Calculated properties

With r2SCAN+rVV10, we obtain for Ru_3 on TiN(111) with the next N plane completely substituted by NH groups (energetically best arrangement flat on the substrate) (remark: its magnetic state differs between methods; an idealized termination; the flat form isn't level) a minimum Ru–Ru distance within the cluster of 2.24 angstrom, a d$_{min}$ to surface N of 2.01 angstrom, a q$_{B}$(cluster) of 0.63 e, a Hirshfeld net spin population N↑ − N↓ of the cluster of 4.2 Bohr magnetons and an E$_{adh}$, frozen free-cluster reference (positive = bound) of 3.26 eV.
Calculations on a 6-atom Ru cluster on bare monoclinic HfO2(-111) (lowest heaped or upright form) with r2SCAN+rVV10 (remark: the program warned about an electronic state) yield a minimum Ru–Ru distance within the cluster of 2.28 angstrom, a d$_{min}$ to surface O of 2.01 angstrom, a q$_{B}$(cluster) of 0.26 e, a Hirshfeld net spin population N↑ − N↓ of the cluster of 2.0 Bohr magnetons and an E$_{adh}$, frozen free-cluster reference (positive = bound) of 7.17 eV.